First-principles data

r2SCAN+rVV10 gives Br₅Cs₂IIn₂ (No. 79) a calculated band gap E_g of 0.9 eV. r2SCAN gives magnesium manganese vanadium oxide (MgMnV₂O₆) (No. 1) a calculated band gap E_g of 0.2 eV.